{"formula": "La2Pd5PtSi", "sg": "Cm", "case": "on the lattice of Y2Pd5PtSi", "xc": "r²SCAN", "average DOS within approximately ±0.2 eV of the Fermi level [states/eV per atom]": 0.354}
{"formula": "Hg4BeSe2Te3", "sg": "R3m", "xc": "MACE-MPA-0 (machine-learned potential)", "mean atomic volume [Å³/atom]": 31.7}
{"formula": "Ba2Pt3HgSn4", "sg": "P-4m2", "xc": "AM05", "mean atomic volume [Å³/atom]": 24.5}
{"formula": "CrAg2", "sg": "Cmcm", "xc": "SOGGA", "remark": "not the ground state; doubtful: it includes the strain energy of another functional's geometry", "heat of formation [eV atom⁻¹]": 0.49}
{"formula": "MoPtSe3Te", "sg": "Cm", "xc": "rev-vdW-DF2", "heat of formation [eV atom⁻¹]": -0.25}
{"formula": "Ca2ZnGe", "sg": "Fm-3m", "xc": "PBEsol", "shear modulus (VRH average) [GPa]": 33.06, "E_Hill [GPa]": 79.20, "elastic tensor component C11 [GPa]": 76.77, "elastic tensor component C12 [GPa]": 27.14, "elastic tensor component C44 [GPa]": 40.06, "Poisson's ratio (Voigt–Reuss–Hill average)": 0.198}
{"formula": "HfPd2Te3Se3", "sg": "P3m1", "xc": "PBEsol", "calculated VBM–CBM gap [eV]": 0.00}
{"formula": "In6AlAs5Sb2", "sg": "R3m", "xc": "PET-OMAD-S (machine-learned potential)", "B0 [GPa]": 50}
{"formula": "Pu2Rh2In", "sg": "P4/mbm", "xc": "TM", "average DOS within approximately ±0.2 eV of the Fermi level [states/eV per atom]": 2.247, "spin polarisation of the electronic states near the Fermi level [%]": 78.74, "largest local magnetic moment (spin contribution) [μB]": 4.945}
{"formula": "Hf2TaS5Te", "sg": "P3m1", "xc": "r²SCAN+rVV10", "a-axis length [Å]": 3.581, "unit-cell parameter c [Å]": 18.25, "theoretical density [g/cm³]": 6.768, "mean distance to the closest neighbouring atom [Å]": 2.553}
{"formula": "ZrTaCoNi3", "sg": "Cm", "case": "Cm order with 42% unlike pairs", "xc": "r²SCAN", "mean atomic volume [Å³/atom]": 13.1}
{"formula": "InBiS2", "sg": "C2/m", "case": "at 1.5 GPa", "xc": "PBEsol", "d_max from S to its first coordination shell [Å]": 2.740, "relative volume change [%]": -2.482}
{"formula": "C8H8Br4", "sg": "P2_1/c", "case": "+2.25% biaxial strain in the (001) plane", "xc": "HSE06+D3", "calculated VBM–CBM gap [eV]": 4.57}
{"formula": "PbTi3O7", "sg": "P2_1/m", "case": "-1% uniaxial strain along [100]", "xc": "PET-MAD-S 1.6 (machine-learned potential)", "mean atomic volume [Å³/atom]": 12.1}
{"formula": "RuCu", "sg": "Pm-3m", "xc": "PBEsol+DMFT", "max. long-lived d moment (PM state) [μB]": 0.371, "max. instantaneous d moment [μB]": 1.618, "quasiparticle mass enhancement": 1.360}
{"formula": "Au2CoSn", "sg": "P4/mmm", "xc": "LDA", "average DOS within approximately ±0.2 eV of the Fermi level [states/eV per atom]": 1.289, "Fermi velocity averaged over the Fermi surface [10⁵ m/s]": 2.604, "spin polarisation of the electronic states near the Fermi level [%]": -69.00, "largest local magnetic moment (spin contribution) [μB]": 1.379}
{"formula": "CB4Cl6O", "sg": "R3m", "case": "+4.5% shear strain between [0001] and [11-20]", "xc": "r²SCAN", "remark": "doubtful", "hole conductivity effective mass (directional harmonic mean) [m_e]": 4.292}
{"formula": "RhCuAl2", "sg": "P4/mmm", "xc": "WC", "mean atomic volume [Å³/atom]": 13.2}
{"formula": "ScHfTaO6", "sg": "P-31c", "xc": "r²SCAN", "B0 [GPa]": 183}
{"formula": "NaPuCO5", "sg": "P6_3/mmc", "case": "+1.2% biaxial strain in the (11-20) plane", "xc": "PBE0", "magnetic moment per atom [μB per atom]": 0.38}
{"formula": "La3Pt2AuIn3", "sg": "P-62m", "xc": "HSE06", "lowest q = 0 optical phonon frequency ν_opt (minus sign if imaginary) [1/cm]": 65.02}
{"formula": "Cs2CaZn2S4", "sg": "C2/m", "case": "on the lattice of Cs2CaCd2S4", "xc": "PET-OMAD-S (machine-learned potential)", "B0 [GPa]": 20}
{"formula": "Li2Pt2Ga", "sg": "Immm", "xc": "PET-MAD-S 1.6 (machine-learned potential)", "remark": "without LO-TO splitting", "maximum zone-center phonon frequency (no LO-TO splitting) [1/cm]": 419}
{"formula": "dry ice (CO2)", "case": "-1.5% uniaxial strain along [110]", "xc": "HSE06+D3", "theoretical density [g/cm³]": 1.601, "mean distance to the closest neighbouring atom [Å]": 1.162, "shortest O–neighbor distance in the first coordination shell [Å]": 1.162, "d_max from O to its first coordination shell [Å]": 1.162, "measured": "unstrained CO2 (dry ice, Pa-3): density = 1560 kg/m³"}
{"formula": "TiGa2F8", "sg": "C2/m", "xc": "HSE06", "calculated VBM–CBM gap [eV]": 3.41}
{"formula": "Ag3Co3Al", "sg": "R3m", "xc": "SevenNet-l3i5 (machine-learned potential)", "heat of formation [eV atom⁻¹]": 0.18}
{"formula": "Cu2Cr3VS8", "sg": "R-3m", "xc": "r²SCAN", "mean atomic volume [Å³/atom]": 17.1}
{"formula": "AgBiS", "sg": "P1", "case": "at 2 GPa", "xc": "HSE06", "mean atomic volume [Å³/atom]": 25.2}
{"formula": "Co6BSn2", "sg": "P-62m", "xc": "PET-OMat-S (machine-learned potential)", "lowest q = 0 optical phonon frequency ν_opt (minus sign if imaginary) [1/cm]": 81.29}
{"formula": "In2GaBN4", "sg": "I-42m", "xc": "PBEsol", "heat of formation [eV atom⁻¹]": -0.21}
{"formula": "ordered Sn0.1Ge0.3Si0.6", "sg": "I-4m2", "xc": "PET-OMAD-S (machine-learned potential)", "shear modulus (VRH average) [GPa]": 40.49, "E_Hill [GPa]": 102.8, "elastic tensor component C11 [GPa]": 136.2, "elastic tensor component C12 [GPa]": 31.98, "elastic tensor component C13 [GPa]": 54.37, "elastic tensor component C33 [GPa]": 113.5}
{"formula": "MgAu2Ga", "sg": "Fm-3m", "case": "+2.4% biaxial strain in the (001) plane", "xc": "PBEsol", "average DOS within approximately ±0.2 eV of the Fermi level [states/eV per atom]": 0.285}